Calculated properties

Compound & Case & Functional & Remark & Result \\
\hline
wurtzite aluminum nitride & H$_{\mathrm{i}}$-Ca$_{\mathrm{Al}}$ complex, charge -1, spin 1/2, about Cs symmetry, nucleus: N with 3 Al at 1.82 to 1.85 Å and 1 Ca at 2.21 Å, 2.13 Å from the atom with the most spin, mean of 2 alike & HSE06 & this charge is never the stable one & local p-channel spin population (PAW-sphere projection) 0.079 electrons \\
a-In–Ga–Zn–O with cation ratio In:Ga:Zn = 1:1:4 & O atom (neighbours Zn at 1.89 Å (which has 3 O), Zn at 1.95 Å (4 O), Zn at 1.99 Å (4 O), Zn at 2.19 Å (4 O); 2.89 Å from the defect) at an O vacancy with one H 2.2 Å away (charge 0; as H on metal; the missing O was bonded to 4 Zn; the metals nearest to the vacant site are Zn at 1.5 Å, Zn at 2.3 Å, Zn at 2.9 Å, Zn at 3.1 Å and Zn at 3.2 Å) & LAK on r2SCAN geometries & not checked against measurements; a learned potential made the glass; it may ionize in a larger cell; this form is never the stable one in HSE06 & A$_{iso}$(¹⁷O) -47.0 MHz; ¹⁷O hyperfine principal value (smallest in magnitude) -38.9 MHz; principal ¹⁷O hyperfine coupling constant of intermediate magnitude -39.4 MHz; ¹⁷O hyperfine tensor eigenvalue of greatest magnitude -62.9 MHz \\
free-standing (001) slab of antipolar orthorhombic (Pbca) ZrO$_{2}$ with 6 cation layers & Miller indices based on a 10.1 × 5.3 × 5.1 Å unit cell, unpassivated, 2 Y_Zr + 1 V_O per 53 Å² cell, Y in the surface cation layer & r2SCAN on r2SCAN+rVV10 geometries & not checked against measurements; includes a lasting rearrangement of the host & ΔE$_{sol}$ (host + bixbyite Y$_{2}$O$_{3}$ → doped host + monoclinic ZrO$_{2}$) -0.237 eV per Y; doping-induced change in the vacuum level difference (dopant-side surface minus opposite surface) -0.03 eV \\
biaxially strained (−3.0%) clean Ge(001)-(2×1) & neutral Ga atom on Ge's site, surface cell area 1.20 nm² & r2SCAN+rVV10 & - & average length of the bonds to the host lattice formed by gallium in the topmost atomic plane 2.48 Å; average bond length between Ga in the second atomic layer and its host neighbors 2.46 Å; mean bond length of Ga to its host neighbors in the third layer, inter-row site 2.43 Å; mean nearest-neighbour Ga–host distance in the third atomic layer, below a dimer row 2.46 Å; average Ga bond length to host neighbours, layer 4 (between dimer rows) 2.42 Å; mean host–Ga bond length for substitutional Ga in the fourth atomic layer under a dimer row 2.40 Å \\